Calculated properties

According to WC, B1 silver monochloride (remark: doubtful: it includes the strain energy of another functional's geometry) has an energy of formation of -0.4 eV/atom. As measured, AgCl (Fm-3m) has a formation enthalpy of -127.1 kJ/mol (chlorargyrite, 298.15 K).